Calculated properties

* gas-phase abstraction Ni(tmeda)Cl2 + H → Ni(CH3N(CH3)CH2CHN(CH3)CH3)Cl2 + H2, tmeda: tetramethylethylenediamine: ωB97X-D3(BJ) C–H bond distance (reacting bond, first reactant) 1.11 Å, Mayer bond order of the first reactant's reacting carbon–hydrogen bond 0.93, Hirshfeld atomic charge on nickel in reactant 1 0.28 e, q_Hirshfeld(C) at the reaction site in the first reactant -0.02 e
* gaseous cyclo[CHCHCHCHCHCHCHCH]: PBE0-D3(BJ) bond length d(C–H) 1.09 Å, minimum C-C distance 1.330 Å, longest C-C bond length 1.46 Å
* reactant complex of the gas-phase abstraction Ru(Me-amd)2(CO)2 + H → Ru(CH3NC(CH2)NCH3)(Me-amd)(CO)2 + H2, doublet; Me-amd: N,N'-dimethylacetamidinate: ωB97X-D3(BJ) length of the C–H bond that is cleaved in the reaction 1.10 Å, Mayer bond order for the carbon–hydrogen bond that undergoes cleavage in the reaction 0.95, H–H distance (bond formed in the reaction) 3.20 Å, bond order (Mayer) of the H-H bond created by the reaction 0.00
* transition state for SiCl3(CH2CH2CH3) + Si(O)(OSiH3)3 → SiCl3(CH2CH2CH2) + Si(OH)(OSiH3)3 in the gas phase, doublet path; second reactant: a molecular model of a non-bridging oxygen, which is an Si-O radical; surface modeled: silica: ωB97X-D3(BJ) r(C–H) for the bond being broken 1.16 Å, C–H Mayer BO (bond being broken) 0.81, length of the developing oxygen–hydrogen bond 1.49 Å, Mayer's bond order for the nascent oxygen-hydrogen bond 0.19
* gaseous CH2Cl, name: chloromethyl radical: ωB97X-D3(BJ) C–H interatomic distance (central atom to ligand) 1.079 Å, C-Cl internuclear distance 1.689 Å, angle Cl-C-H 118 degrees, θ_H-C-H 124 degrees
* reactant complex of the gas-phase abstraction Ir(MeCp)(cod) + CH3 → Ir(cyclo[C(CH2)CHCHCHCH])(cod) + CH4, doublet; cod: 1,5-cyclooctadiene: ωB97X-D3(BJ) length of the C–H bond that is cleaved in the reaction 1.10 Å, Mayer bond order for the carbon–hydrogen bond that undergoes cleavage in the reaction 0.95, separation of the carbon and hydrogen atoms between which the reaction forms a bond 2.84 Å, Mayer bond order of the C–H bond formed in the reaction 0.03
* the gas-phase abstraction SiH3N(CH3)2 + OH → SiH3N(CH2)(CH3) + H2O: ωB97X-D3(BJ) C–H bond distance (reacting bond, first reactant) 1.11 Å, Mayer bond order of the first reactant's reacting carbon–hydrogen bond 0.96, q_Hirshfeld(C) at the reaction site in the first reactant -0.06 e
* the gas-phase abstraction Si(CH3)3(N(CH3)2) + H → Si(CH3)3(N(CH2)(CH3)) + H2: ωB97X-D3(BJ) C–H bond distance (reacting bond, first reactant) 1.10 Å, Mayer bond order of the first reactant's reacting carbon–hydrogen bond 0.96, q_Hirshfeld(C) at the reaction site in the first reactant -0.07 e